Simulation summary

Within PBEsol on r2SCAN geometries, one impact of a neutral 50 eV Ne atom on bare Si(100) p(2x2) slab with tilted dimers (impact along the surface normal, target point offset 0.1 Å from the highest Si, lateral distances 0.10 Å to top Si and 1.82 Å to subsurface Si (1.4 Å deep), substrate temperature 0 K) (remark: not checked against measurements; the pseudopotentials make the closest collision's repulsion too low; the slab is thin for this impact; not converged with the k-mesh; one trajectory, not a mean) is found to have a lasting energy change (of the relaxed slab and whatever left it, at rest, over the untouched slab and the free projectile) of 7.59 eV. Within r2SCAN+rVV10 on r2SCAN geometries, one impact of a neutral 50 eV Kr atom on fluorinated monoclinic HfO2(-111), with 18.3 F per nm² (incident along the normal, aimed at a point 0.1 Å from the highest Hf atom, on a line that passes 0.54 Å from F 1.8 Å above the top and 0.10 Å from Hf at the top, slab at 0 K) (remark: not checked against measurements; one trajectory, not a mean) is found to have a lasting energy change (of the relaxed slab and whatever left it, at rest, over the untouched slab and the free projectile) of 8.04 eV.